## Hf4S4TeSe3 [Cm]
rev-vdW-DF2 results
remark: doubtful: the gap is so narrow that the bands may be inverted
hole mass (harmonic mean over directions): 0.290 m_e

## Sb4AsTe4Br [Cm]
vdW-DF-cx results
remark: doubtful: the gap is so narrow that the bands may be inverted
hole mass (harmonic mean over directions): 0.152 m_e

## CdI2-type magnesium chloride, 2D sheet, 1 layer
DFT-LDA results
hole mass (harmonic mean over directions): 0.917 m_e

## ScIn2AlN4 [Cm]
r2SCAN meta-GGA results
remark: doubtful
hole mass (harmonic mean over directions): 1.182 m_e

## Zn4S3Te [P3m1]
RPBE results
hole mass (harmonic mean over directions): 0.294 m_e

## Na3Li3Cl4I2 [P2/m]
DFT (PBE) results
hole mass (harmonic mean over directions): 0.631 m_e

## Mg2Al3InS8 [R-3m]
DFT-LDA results
hole mass (harmonic mean over directions): 1.177 m_e

## ordered Hf0.5Zr0.5O2 [C2/m], 2D sheet, 2 layers
PBE+D3(BJ) results
remark: doubtful
hole mass (harmonic mean over directions): 2.373 m_e